Simulation summary

revPBE+D3(BJ) gives CdSe (Fm-3m) (remark: doubtful: it includes the strain energy of another functional's geometry) a total energy per atom referenced to the wurtzite (B4) structure of -31.78 meV atom⁻¹.